Formula, Space group, Case, Method, Remark, Isotropic ⁷³Ge hyperfine constant [MHz], ⁷³Ge axial hyperfine parameter b (defined by A∥ = a + 2b) [MHz]
rutile germanium dioxide, "P4_2/mnm, #136", "platinum substituting for germanium (Pt_Ge), charge +1, spin 1/2, about D2h symmetry, nucleus: Ge with 6 O at 1.85 to 1.92 Å, 3.48 Å from the atom with the most spin, mean of 4 alike", r²SCAN on HSE06 geometries, the isotropic part lacks core polarization, 2.18, -0.04
diamond-cubic germanium, "Fd-3m, #227", "substitutional copper dopant (Cu_Ge), at the measured lattice, charge -1, spin 1, about C3v symmetry, nucleus: Ge with 4 Ge at 2.45 Å, 6.2 Å from the atom with the most spin, mean of 3 alike", PBEsol on HSE06 geometries, the ground state is unsure; probably depends on the cell's size; sensitive to the k-mesh; the isotropic part lacks core polarization, -1.55, -0.52